Calculated properties

Crystal; Symmetry; Method; Photon energy hν at the 1 per micron onset of direct absorption [eV]; Calculated energy difference ΔE (absorption onset minus band gap) [eV]; Photon energy hν at the 10 per micron onset of direct absorption [eV]; Direct-transition absorption coefficient α(589 nm) [per μm]; η_max of an ideal 0.5 μm thick solar cell (direct transitions only) [%]
CsKPdCl6; P312; r²SCAN+rVV10 shifted to the HSE06 gap; 3.01; 0.12; 3.30; 0.00; 4.5
NaLi2SbBr6; R3; r²SCAN shifted to the HSE06 gap + SOC; 3.54; 0.02; 3.59; 0.00; 1.1